According to LDA, ordered Mg0.5Zn0.5CuO2 (C2, no. 5) (remark: doubtful: it includes the strain energy of another functional's geometry) has a relative energy vs. the Pmm2 ordering with 100% heteroatomic pairs of 35.77 meV/atom.